[DFT-r2SCAN] monoclinic Ti₈C₄N₃ in C2/m: resistivity times mean free path along worst axis = 19.4 ×10⁻¹⁶ Ω m²
[DFT-r2SCAN] monoclinic WMo₅ in C2/m: resistivity times mean free path along worst axis = 7.78 ×10⁻¹⁶ Ω m²
[DFT-r2SCAN] orthorhombic NbGa₂ in Pnma: resistivity times mean free path along worst axis = 31.0 ×10⁻¹⁶ Ω m²
[DFT-r2SCAN] tetragonal Pd₄Ag₃Te in I4/mmm: resistivity times mean free path along worst axis = 21.3 ×10⁻¹⁶ Ω m²
[DFT-r2SCAN] orthorhombic Zr₅Ga₂Bi₂ in Cmce: resistivity times mean free path along worst axis = 33.9 ×10⁻¹⁶ Ω m²
[r2SCAN+rVV10] monoclinic Hg₂InBi₅ in Cm: resistivity times mean free path along worst axis = 27.4 ×10⁻¹⁶ Ω m²
[DFT-r2SCAN] tetragonal Mg₂Rh₂PdZn₅ in P4/mbm: resistivity times mean free path along worst axis = 19.3 ×10⁻¹⁶ Ω m²
[DFT-r2SCAN] Ta5CrRu4 in P4/mmm: resistivity times mean free path along worst axis = 37.0 ×10⁻¹⁶ Ω m², spin polarisation of current = -3 %